DFT results

reaction Mo(CH2CHCH2)(Cp)* → Mo(CH2CHCH2)* + (Cp)* on Mo(111)
functional: RPBE//rev-vdW-DF2
remark: this method puts whole depositions too far uphill
reaction energy (each species adsorbed separately): -0.64 eV